Simulation summary

We ran DFT-r2SCAN on orthorhombic Ti3W (Cmcm) and found that its unit-cell parameter a is 6.638 Å, its b-axis length is 8.997 Å and its lattice constant c is 4.427 Å.

We ran DFT-r2SCAN on Pb on the In site in monoclinic AuCu3In (C2/c) (substituted fraction x = 1/6) and found that its unit-cell parameter a is 6.973 Å, its b-axis length is 12.82 Å, its lattice constant c is 4.093 Å, its average nearest-neighbor distance at the 13-coordinate dopant site is 2.898 Å and its ΔV/V (per-atom volumes) is 1.387 %.

When Na on the Si site in zinc-blende SiGe (F-43m) (substituted fraction x = 1/27) is calculated with DFT-r2SCAN, the unit-cell parameter a is 5.562 Å, the average nearest-neighbor distance at the 4-coordinate dopant site is 2.770 Å and the ΔV/V (per-atom volumes) is 0.898 %.

When monoclinic In3Ga2As4Sb (Cm) is calculated with DFT-r2SCAN, the unit-cell parameter a is 14.09 Å, the b-axis length is 4.262 Å and the lattice constant c is 10.41 Å.

We ran DFT-PBEsol on Fe on the Co site in tetragonal CoAgCu6 (P4/mmm) (substituted fraction x = 1/4) and found that its unit-cell parameter a is 3.644 Å, its lattice constant c is 7.199 Å, its average nearest-neighbor distance at the 12-coordinate dopant site is 2.529 Å and its ΔV/V (per-atom volumes) is 0.306 %.

When N on the O site in cubic NaPt3O4 (Pm-3n) (substituted fraction x = 1/16) is calculated with DFT-r2SCAN, the unit-cell parameter a is 5.699 Å, the average nearest-neighbor distance at the 3-coordinate dopant site is 1.942 Å and the ΔV/V (per-atom volumes) is -0.017 %.

We ran r2SCAN+D3(BJ) on monoclinic W2Se3Te (P2/m) and found that its unit-cell parameter a is 5.799 Å, its b-axis length is 3.355 Å, its lattice constant c is 13.43 Å, its density is 9.304 g/cm^3, its mean NN distance is 2.558 Å and its angle β between the conventional lattice vectors a and c is 90.99 degrees.

We ran DFT-r2SCAN on Ga on the In site in hexagonal Ti5In3 (P63/mcm) (substituted fraction x = 1/12) and found that its unit-cell parameter a is 8.017 Å, its lattice constant c is 5.433 Å, its average nearest-neighbor distance at the 11-coordinate dopant site is 2.848 Å and its ΔV/V (per-atom volumes) is -1.135 %.

We ran DFT-r2SCAN on Pb substituting for Sb (4-fold site) in BaPd2Sb2 (P4/nmm) (1 in 12) and found that its unit-cell parameter a is 4.775 Å, its lattice constant c is 10.82 Å, its average nearest-neighbor distance at the 4-coordinate dopant site is 2.829 Å and its ΔV/V (per-atom volumes) is 0.498 %.

We ran r2SCAN+D3(BJ) on Sb substituting for V in TaWV2Se8 (Imm2) (1 in 4) and found that its unit-cell parameter a is 3.426 Å, its b-axis length is 25.51 Å, its lattice constant c is 5.938 Å, its average nearest-neighbor distance at the 6-coordinate dopant site is 2.671 Å and its ΔV/V (per-atom volumes) is 4.456 %.

We ran DFT-PBEsol on Lu substituting for In in zinc-blende InP (F-43m) (1 in 16) and found that its unit-cell parameter a is 5.894 Å, its average nearest-neighbor distance at the 4-coordinate dopant site is 2.620 Å and its ΔV/V (per-atom volumes) is 0.828 %.

When Sb on the As site in orthorhombic Ga3P2As (Pmn21) (substituted fraction x = 1/4) is calculated with DFT-r2SCAN, the unit-cell parameter a is 3.932 Å, the b-axis length is 11.82 Å, the lattice constant c is 5.549 Å, the average nearest-neighbor distance at the 4-coordinate dopant site is 2.573 Å and the ΔV/V (per-atom volumes) is 2.102 %.

When MnSn2 (I4/mcm) is measured, a = 6.65, c = 5.43 Å (CuAl2 type (C16)). We ran DFT-r2SCAN on tetragonal MnSn2 (I4/mcm) and found that its unit-cell parameter a is 6.749 Å and its lattice constant c is 5.647 Å.

We ran DFT-r2SCAN on Ti substituting for Hf in Mg2HfZrRh4 (P4/mmm) (1 in 4) and found that its unit-cell parameter a is 4.471 Å, its lattice constant c is 6.331 Å, its average nearest-neighbor distance at the 8-coordinate dopant site is 2.689 Å and its ΔV/V (per-atom volumes) is -1.043 %.

We ran DFT-HSE06 on Fe on the Si site in beta-K2SO4-type Ba2SiO4 (substituted fraction x = 1/4) and found that its unit-cell parameter a is 7.527 Å, its b-axis length is 5.844 Å, its lattice constant c is 10.34 Å, its average nearest-neighbor distance at the 4-coordinate dopant site is 1.761 Å and its ΔV/V (per-atom volumes) is 1.372 %.

When Sb on the As site in tetragonal AlAs (P42/mnm) (substituted fraction x = 1/16) is calculated with DFT-r2SCAN, the unit-cell parameter a is 6.931 Å, the lattice constant c is 4.053 Å, the average nearest-neighbor distance at the 4-coordinate dopant site is 2.617 Å and the ΔV/V (per-atom volumes) is 1.661 %.